Within harmonic transition-state theory on r2SCAN+rVV10//rev-vdW-DF2, the reaction Al(N(CH3)2)3* → Al(N(CH3)2)2* + N(CH3)2* on Al-terminated θ-CuAl2(001) precovered with 21.9 Cu per nm² (supercell area of 1.83 nm²) (remark: the same calculation in rev-vdW-DF2 missed its lab check on clean surfaces' barriers; the layer has a lower arrangement that the search missed; the surface itself rearranges; the layer rearranges into a lower form than its reference; the layer is metastable; may be too fast, as any rise to the separated fragments isn't counted) is found to have a log10 of the reactive sticking coefficient at 300 °C of 0.0.
Within a collision-limit estimate on r2SCAN-D4//PBE0-D3(BJ), the gas-phase reaction [Li(OtBu)]2 → 2 Li(OtBu) (remark: not checked against measurements) is found to have a log10(k∞,max/s⁻¹) at 200 °C of -8.3, a log10(k∞,max/s⁻¹) at 300 °C of -3.7 and a log10(k∞,max/s⁻¹) at 400 °C of -0.5.
the reaction CH3CH(CH3)NCC* → CH3CH(CH3)N* + C2* on Co/Si-terminated CoSi2(110) was studied in rev-vdW-DF2, where its C-N bond length in the transition state (breaking bond) equals 1.92 Å, its abs(ν_imag) at the TS, rigid slab equals 405 cm-1, its net QTAIM charge on the adsorbate in the transition state equals -2.71 e and its zero-point energy contribution to the forward activation barrier equals -0.08 eV.
Within HSE06 ΔSCF on r2SCAN+rVV10 geometries, a surface Si atom (bonded to 3 C, and to Cl of the adsorbate; 0.1 Å below the adsorbate-free surface's top heavy atom) beside intact adsorbed SiMe3Cl on clean 4H-SiC(11-20) surface (adsorbed at an areal density of 0.93/nm²) (remark: its lab check passed, but had no case like this; at best metastable, as a reacted form is lower) is found to have a BE(Si 2p3/2) relative to E_vac of the surface prior to adsorption (single-line experimental calibration) of 105.97 eV and a XPS chemical shift of Si 2p3/2 from the substrate component of 0.41 eV.
Within DFT-r2SCAN, a Si dangling bond (backed by three Si, a model of the Pb1 centre) with added H near the interface of SiO2 on a Si(001) substrate (model #2) (in the silicon, 1.1 Å away from interface 2) (remark: one site in one model; this method missed its lab check) is found to have a Si–H bond length in charge state 0 of 1.473 Å, a harmonic ν(Si-H) at charge state 0 of 2279 cm-1, a Si-H stretching-mode wavenumber including anharmonicity, charge state 0 of 2215 cm-1, a harmonic ω(Si-D) at charge state 0 of 1640 cm-1 and an anharmonic Si-D stretch wavenumber at charge state 0 of 1606 cm-1.
Within rev-vdW-DF2//r2SCAN+rVV10, CF/anatase-TiO2(101), clean surface (coverage 0.86 per nm², reacted: split into CO (with O from the surface, on Ti) and F (on Ti), 1 C-F bond opened) (remark: not checked against measurements; electrons probably enter the slab's conduction band, so it's sensitive to the cell and method; other products may be lower) is found to have a reactive chemisorption energy, gas-phase reference (negative = exothermic) of -4.46 eV.
Within rev-vdW-DF2, the band of the C-H stretch of CH bonded to two C and Rh (the lower in wavenumber of 2 such; one mode per cell) at the reacting site before the step C5H5* + H* → CpH (earlier: CpH dissociates at a bond to H) on bare rhodium (111) substrate (1.0 nm² surface cell) (remark: not checked against measurements) is found to have a per-cell infrared absorption intensity for light polarized normal to the surface of 0.2 km/mol.
Li on Ga's site next to Si on Ga's site in wurtzite GaN [P63mc] (charge 0, Cs symmetry, atom: the defect's Li, with 4 N as neighbours) was studied in DFT-r2SCAN, where its Einstein frequency along the stiffest axis (all other atoms fixed) equals 499 cm-1, its single-atom vibrational frequency along the axis of intermediate stiffness with all other atoms frozen equals 474 cm-1 and its Einstein-oscillator wavenumber ν̃_E for one atom vibrating along its axis of smallest force constant in an otherwise rigid lattice equals 320 cm-1.
The band of the O-H stretch of OH bonded to Si (one mode per cell) at the reacting site before the step O-SiMe3* + SiH(NMe2)3 → O-SiH(NMe2)2* + SiMe3(NMe2) (earlier: SiMe3(NMe2) binds at O-H and loses NMe2 as HNMe2) on α-cristobalite SiO2(101) with 4.9 single silanols per nm² (1.6 nm² cell) was studied in rev-vdW-DF2, where its bond length averaged over the stretching bonds equals 0.974 Å.
SiBr2I2/MoSi2(110) (tetragonal phase, Mo/Si-terminated) was studied in r2SCAN+rVV10//rev-vdW-DF2 (remark: the same calculation in rev-vdW-DF2 missed its lab check), where its surface binding energy of the adsorbate, E_b (negative if bound) equals -2.84 eV and its ΔE_f [HBr(g)/SiH4(g)/HI(g)/H2(g) reference] equals -5.77 eV.
One Ar atom in Ga2O3 (amorphous) (at rest in the deepest energy well of a single cell, centered 2.38 Å from the closest atom of the undisturbed matrix, with a closest contact of 2.64 Å between Ar and O) was studied in r2SCAN+rVV10 (remark: a learned potential made the glass), where its largest harmonic wavenumber of the guest species with the host immobilized equals 190 cm-1, its 2nd highest harmonic eigenfrequency of the guest with the glass immobilised equals 170 cm-1 and its 3rd largest harmonic wavenumber of the guest species with the host immobilized equals 160 cm-1.
S_P at the P core of the 90° Shockley partial dislocation in InP [F-43m] (Burgers vector 1/6⟨112⟩, line along ⟨110⟩, glide plane (111), core structure: glide set, with the double-period reconstruction, one defect per 16.7 Å of line) was studied in DFT-r2SCAN (remark: this method missed its lab check in Si; only the best place tried, as it's hardly bound or is repelled; includes the potential of a charged line, which depends on the cell), where its binding energy to the dislocation in charge state +1 (positive = attractive) equals 0.00 eV.
The band of the rock of CH3 bonded to N (the highest in wavenumber of 4 such; one mode per cell) at the reacting site after the step SiMe3(NMe2) → SiMe3* + NMe2* on p(2×2) buckled-dimer reconstruction of clean Ge(100) (1.3 nm² surface cell) was studied in r2SCAN+rVV10 (remark: the product may have lower forms), where its proportion of the band due to the named motion equals 68 %.
Within r2SCAN+rVV10, a Si atom (in C3H9Si; bonded to 3 C, and to O of the surface) of reacted SiHMe3 (split into C3H10OSi (with OH from the slab, with no bond to the surface) and H (on Si)) on Si0.5Ge0.5(100) passivated with OH on the Si end and H on the Ge end of every dimer, switching sides from one dimer to the next in the row (adsorbed at an areal density of 0.82/nm²) (remark: one random arrangement of the alloy; other products may be lower) is found to have a smallest bond length d(Si–C) of 1.87 Å, a largest bonded Si–C distance of 1.89 Å, an adsorbate–substrate bond distance d(Si–O) of 1.65 Å and a perpendicular height above the outermost heavy atom of the adsorbate-free substrate of 1.6 Å.
Within DFT (LDA), the 8-formula-unit SrHfO3 perovskite supercell with 1 Ga substituted for Hf and 1 F for O (most stable configuration found, fully relaxed, P1 symmetry, pseudocubic a ≤ b ≤ c) (remark: the same calculation in r2SCAN+rVV10 missed its lab check) is found to have a fraction of the b-axis ionic permittivity due to the soft mode of 0.13.
The ligand transfer F* + SiCl4 → Cl* + SiFCl3, which hands Cl to a top Li atom (originally bonded to 5 F) on LiF(100) (1.18 nm² supercell) was studied in r2SCAN+rVV10 (remark: not checked against measurements), where its ΔE_ads before reaction (negative if bound) equals -0.41 eV, its ΔE_rxn (separated reactants → separated products) equals -0.25 eV, its reaction energy with products still adsorbed, relative to the separated reactants equals -0.64 eV and its product desorption energy equals 0.39 eV.
Within DFT-r2SCAN, B in an interstitial position (B_i) in AlAs8Ga7 [F-43m] (alloy with ordered site occupancies) is found to have a r_min(B–Ga), charge state q = +1 of 1.96 Å and a r_min(B–As), charge state q = -1 of 1.93 Å.
the surface reaction BOC(CH3)(CHC(CH3)(O))(ads) → acac(ads) + B(ads) on Pt(111) (acac: acetylacetonate) was studied in harmonic transition-state theory on r2SCAN+rVV10//rev-vdW-DF2 (remark: the same calculation in rev-vdW-DF2 missed its lab check on barriers), where its lg(k_fwd/s⁻¹) at 200 °C equals -4.5, its lg(k_fwd/s⁻¹) at 300 °C equals -1.2, its lg(k_fwd/s⁻¹) at 400 °C equals 1.0 and its log10(k_rev/s⁻¹) at 300 °C, per site at unit coverages equals 10.3.
the aqueous-phase H2SO5 oxidation of the Si-Si bond in Si(OH)2-Si on a silicon (100) surface modeled by an edge of a ten-atom silicon cage with H termination (+3 explicit H2O, [preassociated etchant] = 1 M, stepwise oxidation) was studied in ωB97M-V/C-PCM//B3LYP-D4 (remark: this method missed its lab check; the change with temperature is unreliable), where its log10 of the Eyring rate constant per bond (s⁻¹) at 80 °C and 1 M preassociated etchant equals -1.7 and its log10 of the Eyring rate constant per bond (s⁻¹) at 130 °C and 1 M preassociated etchant equals -1.3.
Interstitial He at the coherent twin boundary on (111) in Al [Fm-3m] was studied in RPBE on rescaled r2SCAN geometries (VASP) (remark: not checked against measurements), where its E_seg at the most favorable fault site, negative for attraction to the fault equals -0.210 eV.
A complex of a Zn substitutional and Co in an interstitial position (Zn_Si–Co_i) in diamond cubic Si [Fd-3m] (Q = 0, S = 1/2, point group ~Cs) was studied in PBEsol on HSE06 geometries (remark: the ground state is unsure; may be spin-contaminated), where its combined contribution of all cobalt atoms to the net spin magnetisation equals 0.93 electrons, its combined contribution of all silicon atoms to the net spin magnetisation equals 0.02 electrons and its combined contribution of all zinc atoms to the net spin magnetisation equals 0.05 electrons.
Within PBEsol on HSE06 geometries, a Nb-on-Al substitution (Nb_Al) in α-Al2O3 (charge 0, spin 1, about C3 symmetry, nucleus: Al with 6 O at 1.84 to 1.97 Å, 2.86 Å from the atom with the most spin, mean of 3 alike) is found to have a ²⁷Al nuclear quadrupole coupling constant (NQCC) of -2.06 MHz and a Voronoi atomic spin population ρ of 0.007 electrons.
an antiparallel-stacked CdI2 bilayer (interlayer sliding, AbC AcB → AbC BaC) (anion positions in capital letters, lowest atomic plane first) was studied in optB86b-vdW (remark: not checked against measurements), where its cell parameter a (kept at the isolated-layer value) equals 4.231 Å, its Δ(V_vac,top − V_vac,bottom) equals -14.3 mV, its switchable 2D polarization (half the absolute change in out-of-plane dipole moment per unit area) equals 0.063 pC/m, its C11 (2D, monolayer) equals 28.1 N/m and its C12 (2D, monolayer) equals 9.1 N/m.
gaseous WCl(OH) (name: chloro(hydroxo)tungsten) was studied in binary-encounter-Bethe (BEB) theory on G0W0 levels//ωB97X-D3(BJ) (remark: not checked against measurements; a ground state's spin is unsure), where its σ_ion (total, electron impact, 50 eV) equals 11.4 Å², its σ_ion (total, electron impact, 70 eV) equals 11.7 Å², its σ_ion (total, electron impact, 100 eV) equals 11.2 Å², its σ_ion (total, electron impact, 200 eV) equals 8.78 Å², its σ_ion (total, electron impact, 500 eV) equals 5.12 Å² and its σ_ion (total, electron impact, 1000 eV) equals 3.10 Å².